{"compound": "ZnGaInO4", "space_group": "No. 10", "system": "pair made of Al at the Ga position and the O self-interstitial, ordered rows of Ga and Zn, defect charge +2, C1 point symmetry", "method": "RPBE at r2SCAN's lattice", "mean distance from O to 2 O neighbours (for the defect's O) [Å]": 1.476, "mean distance from Al to 3 O neighbours (for the defect's Al) [Å]": 1.791}
{"compound": "monoclinic ZrO2", "system": "pair made of Ti at the Zr position and the O self-interstitial, q = +2, point group C1", "method": "RPBE at r2SCAN's lattice", "mean distance from O to 2 O neighbours (for the defect's O) [Å]": 1.484}
{"compound": "beta-Ga2O3", "space_group": "No. 12", "system": "pair made of the O self-interstitial and the O self-interstitial, defect charge +2, O site with CN = 3, C1 point symmetry", "method": "RPBE at r2SCAN's lattice", "mean distance from O to 2 O neighbours (for the other of the defect's two O) [Å]": 1.437, "mean distance from O to 2 O neighbours (for one of the defect's two O) [Å]": 1.439}